{"formula": "AlGaInAs3", "sg": "Imm2", "xc": "DFT (PBE)", "volume [Å³ per atom]": 25.5}
{"formula": "GeSb2S4", "case": "freestanding sheet, in the GeSb2Se4 lattice", "xc": "rev-vdW-DF2", "mean distance to the nearest neighbour [Å]": 2.689, "height between the outermost atoms [Å]": 9.653, "mean distance from the S site to its first shell of neighbours [Å]": 2.757}
{"formula": "Lu2InGaO6", "sg": "P-3m1", "xc": "SevenNet-l3i5 (machine-learned potential)", "formation energy [eV per atom]": -2.43}
{"formula": "TaScO4", "sg": "Pnc2", "case": "+1.6% uniaxial deformation along [001], cell otherwise fixed", "xc": "MACE-MPA-0 (machine-learned potential)", "energy relative to the unstrained cell [meV/atom]": 2.188, "uniaxial stress, positive in tension [GPa]": 3.626}